compound  symmetry  theory  DOS at the Fermi level [per eV per atom]
tetragonal Sr₃Fe₂TiO₉ (strontium iron titanium oxide)  #123  r²SCAN+U  0.070
hexagonal MoIr₅ intermetallic  #189  r²SCAN  0.68
Ru2CuZn9  P4/mmm  r²SCAN  0.38
monoclinic Ca₂Rh₂Ga₃ intermetallic  #12  r²SCAN  0.36
Au3Al  C2/m  r²SCAN  0.25
orthorhombic BaMg₄Ga intermetallic  #51  r²SCAN  0.37
tetragonal Zr₂RhGe₂ (zirconium rhodium germanide)  #127  r²SCAN  0.50
triclinic Ca₈Ni₂Ag intermetallic  #2  r²SCAN  0.76
orthorhombic Mg₈ZnGa₂ intermetallic  #71  r²SCAN  0.31
orthorhombic Zr₂Rh intermetallic  #63  r²SCAN  0.77
hexagonal YMgPd intermetallic  #189  r²SCAN  0.83
hexagonal MnNb₃Te₆ (manganese niobium telluride)  #182  r²SCAN+rVV10  0.45